DFT results

Pt6PdHf [P4/mmm, No. 123] was studied in r²SCAN, where its colour CIELAB (L*) equals 82, its colour CIELAB (a*) equals -5, its colour CIELAB (b*) equals -3 and its colour CIELAB (C*) equals 5. Within r²SCAN+rVV10, NbAg2CsBr8 [P-1, No. 2] is found to have a field gradient Vzz (Cs) of -6.99 ×10²¹ V/m², a field gradient's asymmetry (Cs) of 0.53, a quadrupole coupling size (Cs) of 0.579 MHz, a highest NQR line (Cs) of 0.121 MHz, a field gradient Vzz (Ag) of -6.19 ×10²¹ V/m² and a field gradient's asymmetry (Ag) of 0.92. Within r²SCAN+U+rVV10, MoAg3Cl7 [Cm, No. 8] is found to have a site moments (Mo) of 1.59 μB. Within r²SCAN+U, FeK5O4 [Pbca, No. 61] is found to have an electrons per atom (filled shells, K 3p) of 5.9, a band centre from the valence band top (filled shells, K 3p) of -13.35 eV, an electrons per atom (filled shells, Fe 3d) of 5.8, a band centre from the valence band top (filled shells, Fe 3d) of -4.56 eV, an electrons per atom (filled shells, O 2p) of 5.3 and a band centre from the valence band top (filled shells, O 2p) of -1.38 eV.